First-principles data

Formula, Space group, Method, Result
Ru2ZrGe, No. 123, GGA-PBEsol, computed energy band gap 0.0 eV
GaB2NP2, No. 156, GGA-PBEsol, bulk modulus 167 GPa